Computed values

| Compound | Symmetry | Case | Theory | Result |
|---|---|---|---|---|
| MgPd₁₄In | P4/mmm | neutral vacancy on the palladium sublattice (site 4 of 5), cell size N_atoms = 32 | r²SCAN | density of states within about 0.4 eV of the Fermi energy 1.086 states/eV per atom |
| HfTiWGe6 | P2 | neutral Hf vacancy, 36-atom cell | HSE06 | density of states within about 0.4 eV of the Fermi energy 0.284 states/eV per atom |
| LaZn2In | Pmma | Cd substituting for In, 1 in 8 | BEEF-vdW | density of states within about 0.4 eV of the Fermi energy 0.527 states/eV per atom |
| Pd₃CuSe₆ | R3 | nickel substituting for palladium (site 1 of 3), substitution level 1/12 | optB86b-vdW | density of states within about 0.4 eV of the Fermi energy 0.462 states/eV per atom |
| Sc₆SbS₄ | P2₁/m | - | r²SCAN+SOC | density of states within about 0.4 eV of the Fermi energy 0.586 states/eV per atom |
| AuNiBi2 | P-3m1 | - | r²SCAN | density of states within about 0.4 eV of the Fermi energy 0.474 states/eV per atom |
| AuAs2OF11 | P1 | middle pair | BEEF-vdW | density of states within about 0.4 eV of the Fermi energy 0.038 states/eV per atom |
| Al₅BN₃As₃ | P3m1 | neutral vacancy on the aluminum sublattice (site 5 of 5), cell size N_atoms = 48 | LDA | density of states within about 0.4 eV of the Fermi energy 0.092 states/eV per atom |
| Pd₄Cu₃Sn₂ | C2/m | - | r²SCAN | density of states within about 0.4 eV of the Fermi energy 0.300 states/eV per atom |
| SrCu | Pnma | - | BEEF-vdW | density of states within about 0.4 eV of the Fermi energy 0.566 states/eV per atom |
| PtNi2Al3 | P4/mmm | Cd substituting for Al (14-fold site), 1 in 12 | PBEsol | density of states within about 0.4 eV of the Fermi energy 0.420 states/eV per atom |
| CaRuO₃ | P6₃22 | sodium substituting for calcium, substitution level 1/6 | AM05 | density of states within about 0.4 eV of the Fermi energy 0.559 states/eV per atom |
| LaZrAs | P4/nmm | neutral vacancy on the zirconium sublattice, cell size N_atoms = 24 | r²SCAN | density of states within about 0.4 eV of the Fermi energy 0.923 states/eV per atom |
| NaMoCl₆ | R3̄ | neutral sodium-on-molybdenum antisite defect, cell size N_atoms = 32 | r²SCAN | density of states within about 0.4 eV of the Fermi energy 0.503 states/eV per atom; spin polarisation near the Fermi level -56.28 %; net spin magnetic moment per cell 1.002 μB; maximum atom-resolved spin moment 0.290 μB |
| ZrTa₅Mo₆ | C2/m | - | optB88-vdW | density of states within about 0.4 eV of the Fermi energy 0.920 states/eV per atom |
| LaTa₂Ir₂ | I4/mmm | - | sX-LDA | density of states within about 0.4 eV of the Fermi energy 0.538 states/eV per atom |